DFT results

At the r2SCAN+rVV10 level, ReNiPdSe₆ (P312) (lattice fixed to that of MnNiPdSe₆) shows a lowest Γ-point phonon frequency excluding acoustic modes (imaginary reported as negative) of -71.46 cm⁻¹.
According to PET-MAD-S 1.6 (machine-learned potential), In₂GaAlP₄ (P3m1) has a lowest Γ-point phonon frequency excluding acoustic modes (imaginary reported as negative) of 48.98 cm⁻¹.
According to r²SCAN, Pb₄SeS₂Te (Pmmm) has a lowest Γ-point phonon frequency excluding acoustic modes (imaginary reported as negative) of -73.55 cm⁻¹.
At the r²SCAN level, RbKSe₅ (Cm) shows a lowest Γ-point phonon frequency excluding acoustic modes (imaginary reported as negative) of 47.50 cm⁻¹, a mean clamped-ion dielectric constant of 7.636 and a long-wavelength refractive index n_∞ averaged over polarisation directions of 2.763.